| compound | symmetry | functional | result |
|---|---|---|---|
| orthorhombic K2ZnSi2O6 | C2221 | r²SCAN | ratio of bulk modulus to shear modulus 1.76; longitudinal acoustic velocity 5.63 km s⁻¹; shear wave velocity 3.20 km s⁻¹; average sound speed v_avg 3.56 km s⁻¹; Debye temperature (Θ_D) 437 K; minimum lattice contribution to the thermal conductivity 1.1 W m-1 K-1 |
| monoclinic MgHfAu6 | C2/m | r²SCAN | interband imaginary permittivity ε″ at 0.5 eV 51; interband imaginary permittivity ε″ at 0.75 eV 47; interband imaginary permittivity ε″ at 1 eV 44; interband imaginary permittivity ε″ at 1.25 eV 39; interband imaginary permittivity ε″ at 1.5 eV 35; interband imaginary permittivity ε″ at 2 eV 20 |
| C8H14O12Sr2 | P21/c | r²SCAN+rVV10 | average Sr Bader charge 1.70 e; average H Bader charge 0.38 e; average C Bader charge 0.85 e; average O Bader charge -1.30 e |
| Sc2ZrS3 | P63/mmc | r²SCAN | interband imaginary permittivity ε″ at 3 eV 3.3; interband imaginary permittivity ε″ at 5 eV 4.9 |
| monoclinic RbYTe2O8 | C2/c | r²SCAN | effective electron mass at 5° to the ab-plane normal 0.43 m0; electron effective mass at 5° from the a axis 0.58 m0; effective mass of electrons along the crystallographic b axis 0.64 m0 |
| hexagonal WMo2Te6 | P-6m2 | r²SCAN+rVV10 | electron DOS effective mass 2.1 m0; conduction band effective density of states N_c at 300 K 7.7e+19 per cm³; energy of the next conduction band above the lowest one 0.01 eV; effective mass of holes 1.2 m0; density of states effective mass of holes 2.4 m0; N_v at 300 K 9.2e+19 per cm³ |
| monoclinic Mg2AgGa2Al2 | C2/m | r²SCAN | average Mg Bader charge 1.52 e; average Ag Bader charge -1.71 e; average Ga Bader charge -1.33 e; average Al Bader charge 0.67 e |
| orthorhombic PtAg3Au4 | Immm | r²SCAN | unscreened Drude plasma energy 6.95 eV; minimum unscreened ħω_p over polarizations 6.14 eV; −ε_1/ε_2 at 633 nm 1.1; solar absorptivity of the opaque material 25 %; visible light transmission (VLT) through a 10 nm film 37 %; spectral width of the indefinite-permittivity range 0.00 eV |
| monoclinic ordered ScBr0.5Cl1.5 | C2/m | r²SCAN+rVV10 | density of states effective mass of holes 4.5 m0; N_v at 300 K 2.4e+20 per cm³; VB1–VB2 splitting in the spin channel of the VBM 0.07 eV |
| cubic Ti3Ni | Pm-3n | r²SCAN | heat of formation -0.18 eV/atom |
| rhombohedral BaCa2V2O8 | R-3 | r²SCAN | Ba-site V_zz -19.1 ×10²¹ V/m²; EFG asymmetry parameter η at the Ba site 0.00; magnitude of e²qQ/h at the Ba site 109 MHz; position of the highest-frequency peak in the barium NQR spectrum 54.6 MHz; Ca-site V_zz -0.049 ×10²¹ V/m²; EFG asymmetry parameter η at the Ca site 0.00 |
| anti-K2NiF4-type Ba4Sb2O | - | r²SCAN+rVV10 shifted to the HSE06 gap | ordinary refractive index at 589 nm 3.29; refractive index for 589 nm light polarised parallel to the c-axis 3.68 |